Calculated properties

- a polycrystalline CsCl-type RuAl interconnect line with a 0.5 nm nonconducting liner, trench twice as deep as wide, 295 K, diffuse walls, grains as long as the conductor is wide: LAK + a Boltzmann-Landauer line model (remark: not checked against measurements; some of the line model's inputs missed their lab checks; the grain boundaries' resistance may not be converged; a grain boundary is taken without spin, though a magnetic state lies lower; another form of a grain boundary would change it) linear resistance (R per unit length) of the line in a 8 nm wide trench 3390 Ω/μm, linear resistance (R per unit length) of the line in a 10 nm wide trench 1730 Ω/μm, linear resistance (R per unit length) of the line in a 15 nm wide trench 540 Ω/μm, linear resistance (R per unit length) of the line in a 20 nm wide trench 246 Ω/μm, linear resistance (R per unit length) of the line in a 50 nm wide trench 24.6 Ω/μm
- monoclinic (P21/c) ZrO2 with Ge on 12.5% of the cation sites, stress-free, one quasi-random Zr28Ge4O64 cell: DFT (PBEsol) (remark: not checked against measurements; the monoclinic phase is strongly distorted) shortest lattice parameter of the pseudocubic cell 5.097 angstrom, intermediate edge length of the pseudocubic cell 5.126 angstrom, length of the longest pseudocubic cell edge 5.343 angstrom
- amorphous InZnO_x (In/Zn = 1/3), O atom (bonded to 2 In and 2 Zn; 2.88 Å from the defect) at an O vacancy holding one H (charge +1; as H on metal; the missing O was bonded to 1 In and 3 Zn; nearest metals Zn at 1.9 Å, Zn at 1.9 Å, Zn at 2.5 Å, In at 2.7 Å and In at 3.3 Å): DFT (r2SCAN) (remark: such values missed their lab check; a learned potential made the glass; the structure isn't a minimum in HSE06) ¹⁷O quadrupolar coupling constant C_Q 1.88 MHz, EFG asymmetry parameter η 0.30
- clean Ru(0001) surface, reaction OctPO3H2 → C8H18O3P* + H* (by O-H scission; OctPO3H2 = octylphosphonic acid), 1.57 nm² supercell, gas pressure 10 Pa: transition-state theory on r²SCAN+rVV10 (remark: this method missed its lab check on sticking probabilities; crowded by its periodic images) activation energy for reaction out of the adsorbed state from the Arrhenius equation at 250 °C 0.15 eV, log10 of the prefactor of the reaction from the adsorbed state in s⁻¹ at 250 °C 12.9, log10(k/s⁻¹) from the adsorbed state at 250 °C 11.4, log10 of the back-reaction rate constant in s⁻¹ at 250 °C 1.5, log10 of the reaction probability per surface collision at 250 °C 0.0
- the aqueous cleavage of the Si-N bond of Si(NH2)2F-NH2 (a cluster model of silicon nitride) by HF2⁻, 3 further explicit waters, etchant at 1 mol/L, an alternative to the lowest path found, associative path: r²SCAN-D4/SMD//B3LYP-D4 (remark: this method missed its lab check; ωB97M-V's Si-N barriers are far below those from measured etch rates) Gibbs free energy of activation ΔG‡ at 25 °C for the greatest climb from the reactants or any previously reached minimum 33.5 kJ/mol
- amorphous Si3N4 with 4.3 NH2 and 4.3 NH per nm², reaction N-H* + HfCp2Me2 → N-Hf(C5H5)2Me* + CH4 (HfCp2Me2 = bis(cyclopentadienyl)dimethylhafnium) at a full inhibitor layer of acetic acid (bound by AcOH + NH2* → C2H3O2* + NH3; 4.3 per nm²), 1.16 nm² cell: rev-vdW-DF2//r²SCAN+rVV10 (remark: not checked against measurements; its edge-sharing tetrahedra may be unusually reactive; one patch of a glass that a learned potential made; the slab has a lower form) ΔE_rxn (separated reactants → adsorbed products) 0.98 eV, ΔEr for non-interacting reactants going to non-interacting products -0.26 eV
- InGaZnO₄ (amorphous, low density, 5.53 g/cm³), Ga atom (bonded to 4 O; 3.93 Å from the defect) at an O vacancy holding one H (charge -1; as H on metal; the missing O was bonded to 2 In and 1 Zn; nearest metals Zn at 1.7 Å, In at 1.7 Å, In at 2.3 Å, Zn at 3.2 Å and In at 3.3 Å): HSE06 on r²SCAN geometries (remark: such values missed their lab check; a learned potential made the glass; metals trap two of the electrons, and in HSE06 such forms are almost never as stable as charge +1) ⁷¹Ga quadrupole coupling C_Q (eQV_zz/h) 15.7 MHz
- α-cristobalite SiO₂(101) slab bearing 4.9 NH₂ per square nanometer of surface, band of the rock of CH2 bonded to C and N (mixed with the rock of CH3 bonded to C; rock of CH3 bonded to N; the higher in wavenumber of 2 such; one mode per cell) at the reacting site after the step N-H* + Hf(NEtMe)4 → N-Hf(NEtMe)3* + HNEtMe, computational cell 1.6 nm² in area: DFT (PBEsol) (remark: not checked against measurements; one of several forms of this termination; the product may have lower forms) IR intensity per cell with the field normal to the surface 3.5 km/mol
- interstitial H near the interface of SiO2 on Si(110), 0.1 Å into the Si from interface 2, bonded to 2 Si at charge +1, bonded to 1 Si at charge -1: hybrid DFT (HSE06) (remark: one site in one model; its depth differs with its charge; this method missed its lab check; includes rebonding) ΔQ = (Σ mi ΔR_i²)^½ between charge states +1 and -1 6.5 amu^½ Å
- Mo on Si's site in a stack of amorphous SiO2 between Mo(110) electrodes with 1.8 more O per nm², 2.4 Å from the electrode's outermost atomic layer at interface 1, bonded to 4 O, 8.9×10¹³ cm⁻²: hybrid DFT (HSE06) (remark: one site in one model; includes another atom's leaving its site; includes a wider rearrangement of the stack; a hybrid's energy for a metal is a doubtful reference; not checked against measurements) formation energy at the electrode's Fermi level (against bcc Mo and Si) 2.42 eV
- glassy Si₂N₂O, reaction Si-O + HCl → Si-Cl + H-O of one molecule with one Si-O bond, unreacted molecule next to one representative bond, d(Si–O) = 1.64 Å, ∠Si–O–Si = 126°, attacked Si bound to 1 O + 3 N, leaving O to 2 Si: r²SCAN+rVV10 (remark: a learned potential made the glass) net Bader charge of the silicon atom under attack 3.11 e, QTAIM charge of the leaving O atom -1.62 e, net Bader charge on the reacting molecule's Cl -0.43 e, q_Bader(transferred H) 0.41 e
- fcc Cu(110) with one adsorbed Cu atom per cell, surface cell area 108 Å²: PBEsol + Boltzmann transport (remark: the same calculation in r2SCAN missed its lab check) fraction of drift momentum lost in surface scattering, 1 - p (0 if specular) 0.189, one surface's contribution to (ρ − ρ0)d in a thick film, averaged over all current directions 2.48 μΩ cm nm, thickness-normalized surface resistivity contribution, Δρ·t per surface, thick film, [1-10] current direction 1.48 μΩ cm nm, thickness-normalized surface resistivity contribution, Δρ·t per surface, thick film, [001] current direction 3.48 μΩ cm nm, σd (diffuse scattering, per defect) 8.4 Å², Δ(ρt) relative to the clean surface, per defect per nm² 1.10 μΩ cm nm
- clean Si(100)-p(2×2) with buckled dimers, surface Si atom (bonded to 3 Si, and to Pt of the adsorbate; 0.2 Å below the adsorbate-free surface's top heavy atom) beside reacted Pt(MeCp)Me3 (split into C8H13Pt (on Si) and CH3 (on Si)), coverage = 0.85/nm2: r²SCAN+rVV10 (remark: other products may be lower) shortest Si–Si bond length 2.34 angstrom, largest bonded Si–Si distance 2.39 angstrom, distance from surface Si to the bonded Pt atom of the adsorbate 2.51 angstrom
- CH₃OH + Br → CH₃O + HBr reaction with all species adsorbed on Mo(321): rev-vdW-DF2 (remark: not checked against measurements) ΔEr (each adsorbed species calculated separately) 1.00 eV
- amorphous InGaO_x (In/Ga = 1/5), In atom (bonded to 6 O at 2.08 to 2.32 Å), defect-free quenched configuration #1: LAK on r²SCAN geometries (remark: such values missed their lab check, which had only other elements; a learned potential made the glass) QCC C_Q for In-115 244 MHz
- CH₂C(C)O on the (211) surface of rhodium: r²SCAN+rVV10//rev-vdW-DF2 (remark: the same calculation in rev-vdW-DF2 missed its lab check; the slab's lower magnetic state isn't used) formation energy taking CH₄(g), H₂O(g) and H₂(g) as reference states 3.00 eV
- cubic BAs, interstitial Na atom (Naᵢ), each chemical potential set to the energy per atom of the pure element: rev-vdW-DF2 with HSE06 band edges (remark: a lower state may be missing; not checked against measurements) defect formation energy E^f for a mid-gap Fermi level 4.14 eV, most stable charge state with the Fermi level at midgap 1 e
- acetylacetone (enol) adsorbed on bare rutile SnO2(110), coverage 0.78 per nm², reacted: split into C5H7O2 (on Sn) and H (on O), 1 O-H bond opened: rev-vdW-DF2//r²SCAN+rVV10 (remark: depends on the slab's thickness; other products may be lower) reactive adsorption energy relative to the gas-phase molecule (negative = exothermic) -2.56 eV
- the reaction CCN* → CN* + C* on Si-terminated C54-TiSi2(111): optB88-vdW//rev-vdW-DF2 (remark: not checked against measurements; the surface itself rearranges) ΔEr (each adsorbed species calculated separately) 0.47 eV
- CHNH₂* → NH₂* + CH* step on Si-terminated RhSi(011), MnP prototype, with b < a < c: optB88-vdW//rev-vdW-DF2 (remark: not checked against measurements) ΔEr (each adsorbed species calculated separately) -0.04 eV
- PtSi (space group #62), interstitial C atom (Cᵢ): LAK + defect scattering theory (remark: not checked against measurements; the crystal distorts easily, so it may depend on the cell; a host atom left its site as it relaxed; may depend on the cell's size) isotropic average of the dilute-limit defect resistivity per at.% 54.4 μΩ cm per at.%
- gaseous AlMe(Me-amd)⁻, singlet, anion of: (N,N'-dimethylacetamidinato)(methyl)aluminium: ωB97X-D3(BJ) Hirshfeld charge q(Al) -0.20 e, total Hirshfeld charge of the methyl group -0.39 e, Hirshfeld charge on the N,N'-dimethylacetamidinato ligand -0.41 e
- w-AlN, Cr replacing Al (CrAl), charge-state-specific ground-state geometry: DFT (r2SCAN) (remark: not checked against measurements) transition level ε(1+/0) measured from the VBM 2.24 eV, pressure coefficient of ε(+1/0) − EV 11 meV/GPa, pressure coefficient of the (+1/0) transition level relative to the conduction band, as depth below the CBM 31 meV/GPa
- gaseous Pt(dmp)2, dmp: 3-dimethylaminopropyl: PBE0-D3(BJ) Pt-C bond distance, center to ligand 2.019 angstrom, Pt-N bond distance, center to ligand 2.232 angstrom, intrinsic atomic orbital charge on the central Pt 0.37 e, atoms-in-molecules (AIM) charge of the central Pt atom 0.27 e
- β-Ga₂O₃ (space group #12), Si replacing Ga paired with a Ga vacancy defect (SiGa–VGa), charge -1, spin 1/2, on the Ga site with 4 O at a mean 1.84 Å and the Ga site with 4 O at a mean 1.84 Å, about Cs symmetry, nucleus: Ga with 4 O at 1.84 Å, 4.24 Å from the atom with the most spin: DD-PBE0 on HSE06 geometries (remark: this charge is never the stable one) ⁶⁹Ga quadrupolar coupling constant CQ 18.1 MHz, net unpaired spin inside the atomic Voronoi polyhedron 0.004 electrons
- the aqueous reaction HCl + SiF(OSiH3)3 → SiFCl(OSiH3)2 + SiH3(OH), undissociated molecules at 1 mol/L in pure water, no explicit solvent: PBE0-D3(BJ)/SMD//B3LYP-D4 (remark: checked against only a few measurements) Gibbs free energy of reaction at 25 °C 18.2 kJ/mol
- Al₃Ti (space group #139), migration of the H interstitial: PBEsol on rescaled r²SCAN geometries (remark: not checked against measurements) Em (3D diffusion, without ZPE) 0.97 eV, 3D diffusion barrier with r2SCAN zero-point correction 0.96 eV
- aqueous-phase scission of the silicon–oxygen bond in Si(OH)₂F-OSi(OH)₃ (a molecular model for SiO₂) by H₂SO₄, 3 additional explicit water molecules, 1 M preassociated etchant, associative pathway: ωB97M-V/C-PCM//B3LYP-D4 (remark: this method missed its lab check) Gibbs free energy of activation ΔG‡ at 25 °C for the greatest climb from the reactants or any previously reached minimum 71.7 kJ/mol, log10(k_Eyring/s⁻¹) per bond at 25 °C with 1 mol/L pre-associated etchant 0.2
- amorphous mixed oxide of indium, gallium and zinc in the atomic proportions 3:1:1, O atom (neighbours Ga at 1.99 Å (which has 5 O), In at 2.16 Å (5 O), Ga at 2.20 Å (5 O), In at 2.38 Å (6 O)), non-defective cell, melt-quench realization 2, spectrum broadened by 1 eV, photon energies calibrated using the experimental ZnO peak: r²SCAN with a full core hole (remark: not checked against measurements; a learned potential made the glass) O K-edge σ_abs at peak 1 of 3 0.91 Mb, maximum cross-section σ_max of O K-edge absorption peak 2 of 3 0.88 Mb, absolute height of the 3rd of 3 oxygen K-edge absorption peaks 0.33 Mb
- GaAs (space group #216), pure shear stress on the (001) plane in the [100] direction: DFT (PBEsol) (remark: not checked against measurements) engineering shear strain at peak shear stress 26.4 %
- cubic InP (space group #216), In vacancy defect (VIn), charge -2, spin 1/2, about C3v symmetry, nucleus: P with 4 In at 2.56 to 2.58 Å, 4.08 Å from the atom with the most spin, mean of 3 alike: DD-PBE0 on HSE06 geometries net unpaired spin inside the atomic Voronoi polyhedron 0.043 electrons
- alpha-AlF₃ (01-12) slab with one surplus AlF₃ formula unit on the surface, ligand transfer F* + Al(CH3)3 → CH3* + AlF(CH3)2, which hands CH3 to the added Al atom (originally bonded to 5 F), periodic surface cell, 1.92 nm² in area: RPBE//r²SCAN+rVV10 (remark: not checked against measurements) adsorption energy before reaction (negative if bound) -0.58 eV, energy change of reaction, separated reactants to products after desorption -0.36 eV, energy of the adsorbed product state with respect to the separated reactants -1.32 eV, ΔE_des of the gaseous product 0.96 eV